Calculated properties

According to r²SCAN+rVV10, CuPtMo2S6 (space group P2/m) has a density of 5.81 g/cm³, an energy above competing phases of 63 meV/atom, a cohesive energy of 4.76 eV/atom and a states at Fermi level of 0.10 per eV per atom.
At the r²SCAN+U level, Fe3Ba2NaO7 (space group P-421m, tetragonal) shows a density of 4.80 g/cm³ and an energy above competing phases of 40 meV/atom.
At the DFT (r2SCAN) level, AgMoSi2 (space group Pmmn, orthorhombic) shows a density of 7.03 g/cm³, an energy above competing phases of 255 meV/atom, a cohesive energy of 4.56 eV/atom and a states at Fermi level of 0.33 per eV per atom.
Experimentally, SiP2O7 (AIII, monoclinic, P21/c) has a density of 3.046 g/cm³ (single crystal, X-ray density, X-ray diffraction). According to DFT (r2SCAN), SiP2O7 (space group C2, monoclinic) has a density of 3.45 g/cm³, an energy above competing phases of 52 meV/atom and a cohesive energy of 5.59 eV/atom.
According to r²SCAN+rVV10, SnGaNa (space group P63mc, hexagonal) has a density of 5.13 g/cm³, an energy above competing phases of -21 meV/atom, a cohesive energy of 2.79 eV/atom and a states at Fermi level of 0.08 per eV per atom.
At the r²SCAN+rVV10 level, NiZnSb2S5 (space group Pm, monoclinic) shows a density of 4.16 g/cm³, an energy above competing phases of 141 meV/atom and a cohesive energy of 3.43 eV/atom.
At the r²SCAN+U level, Tc3Mo4TaNa7O24 (space group P1, triclinic) shows a density of 5.20 g/cm³.
At the r²SCAN+U+rVV10 level, TiSbCO5 (space group C2/m, monoclinic) shows a density of 4.05 g/cm³ and an energy above competing phases of 74 meV/atom.
When CoO (phase not stated) is measured, the density is 6.45 g/cm³ (cubic). At the r²SCAN+U level, CoO (space group Ama2, orthorhombic) shows a density of 6.43 g/cm³ and an energy above competing phases of 148 meV/atom.
According to DFT (r2SCAN), ZnMn6GeN2 (space group Pmmn, orthorhombic) has a density of 6.64 g/cm³, an energy above competing phases of 23 meV/atom, a cohesive energy of 3.79 eV/atom and a states at Fermi level of 0.37 per eV per atom.
According to DFT (r2SCAN), BeB2C2 (space group Pmc21) has a density of 2.29 g/cm³, an energy above competing phases of 20 meV/atom and a cohesive energy of 6.42 eV/atom.
According to DFT (r2SCAN), Rh2ZnO5 (space group Pmn21, orthorhombic) has a density of 6.83 g/cm³, an energy above competing phases of 29 meV/atom, a cohesive energy of 4.42 eV/atom and a states at Fermi level of 0.29 per eV per atom.
According to DFT (r2SCAN), Y16O23 (space group P1, triclinic) (treated as non-magnetic) has a density of 4.97 g/cm³ and a cohesive energy of 7.16 eV/atom.
At the DFT (r2SCAN) level, RhScSrS4 (space group Pnma, orthorhombic) shows a density of 4.31 g/cm³, an energy above competing phases of 43 meV/atom and a cohesive energy of 4.99 eV/atom.
At the SCAN level, ZrAuTl (space group F-43m) shows a density of 12.12 g/cm³.
At the r²SCAN+rVV10 level, Cu3Te2 (space group P21/m) (no spin) shows a density of 7.20 g/cm³, a cohesive energy of 3.55 eV/atom and a states at Fermi level of 0.443 per eV per atom.